Computed values

With DD-RSH-CAM, we obtain for Si in an interstitial position in Zn3MgSe4 in P-43m (alloy with an ordered atomic arrangement) a distance from the Si atom to its nearest neighbour, Se (charge +2) of 2.46 Å, a distance from the Si atom to its nearest neighbour, Se (charge +1) of 2.34 Å, a distance from the Si atom to its nearest neighbour, Zn (charge 0) of 2.30 Å, a distance from the Si atom to its nearest neighbour, Se (charge -1) of 2.27 Å and a distance from the Si atom to its nearest neighbour, Zn (charge -2) of 2.31 Å.
With PBEsol, we obtain for ZrO2 (polar orthorhombic Pca2₁) doped with Ho on 18.8% of the cation sublattice and charge-balanced by vacancies on 4.69% of O sites (fully relaxed, one Zr26Ho6O61 special quasirandom structure (SQS), single-domain, x_1 along the long axis and x_3 along P, with P referenced to fluorite) (remark: not checked against measurements; the polar phase is strongly distorted; a more distorted form of the stress-free polar phase is lower) an elastic constant C11 of 298 GPa, an elastic constant C22 of 365 GPa, an elastic constant C33 of 368 GPa, an elastic constant C23 of 128 GPa, an elastic constant C13 of 102 GPa and an elastic constant C12 of 122 GPa.